Calculated properties

SrPb3Ti4O12 (Amm2) was studied in MACE-MPA-0+D3(BJ) (machine-learned potential) (remark: without LO-TO splitting), where its highest Γ-point phonon frequency equals 807 cm⁻¹.
HfNb2In (P4/mmm) was studied in PET-OMat-S (machine-learned potential) (remark: without LO-TO splitting), where its highest Γ-point phonon frequency equals 201 cm⁻¹.
MnRh$_2$In (P4/mmm, No. 123) (+1% (001) biaxial strain) was studied in DFT (r2SCAN) (remark: without LO-TO splitting), where its highest Γ-point phonon frequency equals 243 cm⁻¹.
Within MACE-MPA-0 (machine-learned potential), zinc zirconate (Pnma, No. 62) (remark: without LO-TO splitting) is found to have a highest Γ-point phonon frequency of 692 cm⁻¹.
Si$_5$Se$_7$ (C2/m, No. 12) was studied in PET-OMat-S (machine-learned potential) (remark: doubtful: it relaxed to a cell whose proportions differ from the given one's by over 8%; without LO-TO splitting), where its highest Γ-point phonon frequency equals 378 cm⁻¹.
Pb$_3$Hg$_2$Te$_5$ (R$\bar{3}$m, No. 166) was studied in PET-OMat-S (machine-learned potential) (remark: without LO-TO splitting), where its highest Γ-point phonon frequency equals 108 cm⁻¹.
Au$_7$Li (I4/mmm, No. 139) was studied in PET-OMat-S (machine-learned potential) (remark: without LO-TO splitting), where its highest Γ-point phonon frequency equals 273 cm⁻¹.
Within DFT-PBEsol, Cd3In (Pm-3m) (+2.4% biaxial strain in the (001) plane, other dimensions held) (remark: without LO-TO splitting) is found to have a highest Γ-point phonon frequency of 112 cm⁻¹.